Al₄NiRh₃ (space group P4/mmm, tetragonal), Cu substituting for Rh (Cu_Rh) (14-fold site), substituted fraction x = 1/12 by r2SCAN+rVV10 => substitution energy 1.87 eV
CsCl-type AlIr, Au substituting for Al (Au_Al), substituted fraction x = 1/16 by HSE => substitution energy 3.26 eV
SnInBaH (space group P3m1, trigonal), Pb substituting for In (Pb_In), substituted fraction x = 1/9 by HSE (remark: doubtful) => substitution energy 1.27 eV
BiSn₃Pd₄Ba₂ (space group P-4m2, tetragonal), Mg substituting for Sn (Mg_Sn) (4-fold site), substituted fraction x = 1/9 by GGA-PBEsol => substitution energy 0.24 eV
IrNb (space group P4/mmm, tetragonal), In substituting for Nb (In_Nb), substituted fraction x = 1/16 by HSE => substitution energy 0.92 eV
ZnCdTe₂ (space group P-4m2, tetragonal), Hg substituting for Zn (Hg_Zn), substituted fraction x = 1/8 by HSE => substitution energy 0.67 eV
CuInCr4S8 (space group F-43m), P substituting for S (next to 3 Cr and 1 In), 1 in 16 by MACE-MPA-0 (machine-learned potential) => substitution energy 1.33 eV
rhombohedral Sb, Au at a substitutional site (Au_Sb), substituted fraction x = 1/32 by r2SCAN+rVV10 => substitution energy 0.63 eV
hexagonal WSi₂, Tl substituting for Si (Tl_Si), substituted fraction x = 1/18 by r2SCAN+rVV10 => substitution energy 3.58 eV
CdSiP₂ (space group I-42d, tetragonal), Cu substituting for Cd (Cu_Cd), substituted fraction x = 1/8 by r²SCAN => substitution energy 1.02 eV
LN-type SnZnO₃, Ir substituting for Sn (Ir_Sn), substituted fraction x = 1/8 by SevenNet-l3i5 (machine-learned potential) => substitution energy 3.68 eV
Rh₆YSi₄ (space group P-6m2, hexagonal), Pt substituting for Rh (Pt_Rh) (4-fold site), substituted fraction x = 1/18 by OFR2 (remark: doubtful: it includes the strain energy of another functional's geometry) => substitution energy -0.13 eV